ordered SrS0.25Te0.125Se0.625 [Immm, #71] | rMS-RPBEl (remark: doubtful: it includes the strain energy of another functional's geometry) | energy of mixing from Sr4SSe3 and Sr4STe3 in the Cmmm structure 5.409 meV/atom
ordered SrS0.25Te0.5Se0.25 [Cmmm, #65] | GGA-PBEsol | energy of mixing from Sr4SSe3 and Sr4STe3 in the Cmmm structure 39.20 meV/atom